Computed values

LAK run on FeRhPtAl (Pmmm) finished: DOS within ~0.2 eV of E_F = 0.572 states/eV per atom, mean Fermi speed = 3.511 10⁵ m/s, spin polarisation in the vicinity of the Fermi level = -69.28 %, highest spin moment of any atom = 3.395 Bohr magnetons
PBEsol+D3(BJ) run on alpha-NaN3, P = 3 GPa finished: electron band mass = 1.05 m_e
r²SCAN run on tetragonal ordered AlP0.5As0.5 (P-4m2) finished: calculated electronic band gap = 1.6 eV
PBE run on orthorhombic BaPbSn2O6 (Pmm2), P = 8 GPa finished: volume = 14 Å³/atom
PET-OMat-S (machine-learned potential) run on Hf2ZrC2N (P3m1), -1.2% biaxial strain in the (0001) plane finished: strain-induced change in total energy = 5.744 meV atom⁻¹, mean in-plane stress σ_∥ (positive = tensile) = -6.274 GPa
MACE-MPA-0 (machine-learned potential) run on rhombohedral Pb3Sn2S2Se3 (R3m) (remark: without LO-TO splitting) finished: highest-frequency Γ mode without LO–TO splitting = 224 1/cm
AM05 run on orthorhombic Sc5InN6 (Cmmm), -1% (100) biaxial strain (remark: doubtful: the gap is so narrow that the bands may be inverted) finished: electron band mass = 0.25 m_e
PBE run on hexagonal Ti3Mn3Sn2 (P-6m2) finished: volume = 16 Å³/atom